{"formula": "Si0.5Ge0.5(100), with OH on each dimer's Si and H on its Ge, on alternate sides of the row", "case": "reaction OH* + BuSH → SBu* + H2O (BuSH = butanethiol), 1.22 nm² cell", "xc": "optB88-vdW//r2SCAN+rVV10", "remark": "r2SCAN+rVV10 missed its lab check on barriers; one random arrangement of the alloy", "activation barrier (from the adsorbed state) [eV]": 1.35, "transition-state energy (relative to the separated reactants) [eV]": 0.58}
{"formula": "amorphous SiO2 with 4.1×10¹⁴ OH/cm²", "case": "reaction OH* + OctSH → C8H17S* + H2O (OctSH = 1-octanethiol), 2.90 nm² cell", "xc": "optB88-vdW//r2SCAN+rVV10", "remark": "r2SCAN+rVV10 missed its lab check on barriers; one patch of a glass that a learned potential made; the slab has a lower form", "activation barrier (from the adsorbed state) [eV]": 1.72, "transition-state energy (relative to the separated reactants) [eV]": 0.40}
{"formula": "amorphous Si3N4 with surface densities of 4.3 NH2 and 4.3 NH per nm²", "case": "reaction EtSH → SEt* + H* (by S-H scission, opening one of the surface's Si-N bonds; EtSH = ethanethiol), 1.16 nm² cell", "xc": "rev-vdW-DF2//r2SCAN+rVV10", "remark": "r2SCAN+rVV10 missed its lab check on barriers; its edge-sharing tetrahedra may be unusually reactive; one patch of a glass that a learned potential made; the slab has a lower form", "activation barrier (from the adsorbed state) [eV]": 0.69, "transition-state energy (relative to the separated reactants) [eV]": 0.07}
{"formula": "Cl-covered Si(001)-2×1, strained by +3.0% in its plane", "case": "reaction H2(g) + Cl* → H* + HCl(g) (exchange with a surface group; the two bonds swap partners) at a surface Si atom, 2.51 nm² cell", "xc": "RPBE//r2SCAN+rVV10", "remark": "not checked against measurements", "activation barrier (from the adsorbed state) [eV]": 2.20, "transition-state energy (relative to the separated reactants) [eV]": 2.22, "reverse barrier (from the adsorbed products) [eV]": 1.64}
{"formula": "clean Cu(111) surface", "case": "reaction C2H3O2* + NH3 → AcOH + NH2* at a full inhibitor layer of acetic acid (bound by AcOH → C2H3O2* + ½ H2; 6.7 per nm²), 1.48 nm² cell", "xc": "RPBE//r2SCAN+rVV10", "remark": "r2SCAN+rVV10 missed its lab check on layers' densities and losses; includes a rearrangement of the surface; other bonds change too", "activation barrier (from the adsorbed state) [eV]": 0.42}
{"formula": "non-crystalline HfO2 with 6.7 F atoms per square nanometre", "case": "ligand transfer F* + BCl3 → Cl* + BFCl2, which hands Cl to a top Hf atom (originally bonded to 5 F and 1 O), 1.19 nm² cell", "xc": "ωB97M-V//r2SCAN+rVV10", "remark": "r2SCAN+rVV10 missed its lab check on barriers; a higher saddle may lie on the way; a lower path may exist; much of the barrier may be the way back from a partly reacted state; one patch of a glass that a learned potential made; the barrier may be largely the molecule's release from another site; the surface is metastable, as it has a lower form", "activation barrier (from the adsorbed state) [eV]": 1.19, "transition-state energy (relative to the separated reactants) [eV]": -0.17, "reverse barrier (from the adsorbed products) [eV]": 0.61}
{"formula": "otherwise clean Si0.75Ge0.25(001)-2×1, strained to the lattice of Si (−1.0%)", "case": "reaction Cl* + H* → HCl(g) (recombinative desorption) at neighbouring atoms of two dimers in one row (Si-Cl and Ge-H), 2.36 nm² cell", "xc": "r2SCAN+rVV10", "remark": "this method missed its lab check on barriers; no saddle was found; one random arrangement of the alloy", "activation barrier [eV]": 2.19}
{"formula": "hydroxylated monoclinic ZrO2 (-111) surface with a bridging OH density of 4.5 nm⁻²", "case": "reaction C6H11* + H2 → C6H12 + H* at a full inhibitor layer of 3-hexyne (bound by hexyne + H* → C6H11*; 3.0 per nm²), 1.33 nm² cell", "xc": "ωB97M-V//r2SCAN+rVV10", "remark": "r2SCAN+rVV10 missed its lab check on layers' densities and losses; the adsorbed and transition states count from slightly different forms of the surface; the reference surface relaxed to a lower form", "activation barrier (from the adsorbed state) [eV]": 2.90}
{"formula": "otherwise H-covered Ge(110)", "case": "reaction Si2H6(g) → Si2H5* + H* (dissociative adsorption) at two bonded surface atoms (bare Ge and bare Ge), 1.36 nm² cell", "xc": "rev-vdW-DF2//r2SCAN+rVV10", "remark": "r2SCAN+rVV10 missed its lab check on barriers", "activation barrier (from the adsorbed state) [eV]": 0.83, "transition-state energy (relative to the separated reactants) [eV]": 0.44, "reverse barrier [eV]": 1.72, "overall barrier (largest rise from any state to a later one) [eV]": 0.83}
{"formula": "otherwise adsorbate-free Ge0.875Sn0.125(001) 2×1 surface, epitaxially strained to Ge (−1.9%)", "case": "reaction H* + H* → H2(g) (recombinative desorption) at the two atoms of one dimer (Ge-H and Ge-H), 2.56 nm² cell", "xc": "rev-vdW-DF2//r2SCAN+rVV10", "remark": "r2SCAN+rVV10 missed its lab check on barriers; a higher saddle may lie on the way; one random arrangement of the alloy; other bonds change too; the surface rearranged as it relaxed", "activation barrier [eV]": 1.67, "reverse barrier (from the adsorbed products) [eV]": 0.95}
{"formula": "a-Ta2O5 surface, OH coverage 4.7 nm⁻²", "case": "reaction O-H* + Ta(NMe2)5 → O-Ta(NMe2)4* + HNMe2 (first ligand exchange), 1.27 nm² cell", "xc": "r2SCAN+rVV10", "remark": "this method missed its lab check on barriers; no saddle was found; one patch of a glass that a learned potential made; the barrier from the intact adsorbed state is unknown", "activation barrier (from the start of the path) [eV]": 0.00, "overall barrier (largest rise from any state to a later one, desorption included) [eV]": 1.02}
{"formula": "native copper oxide modeled as Cu2O(100) with 5.6 bridging OH nm⁻²", "case": "reaction CoCp2 → C10H9Co* + H* (by C-H scission; CoCp2 = bis(cyclopentadienyl)cobalt), 1.43 nm² cell", "xc": "optB88-vdW//r2SCAN+rVV10", "remark": "r2SCAN+rVV10 missed its lab check on barriers; a higher saddle may lie on the way", "activation barrier (from the adsorbed state) [eV]": 1.32, "transition-state energy (relative to the separated reactants) [eV]": 0.51}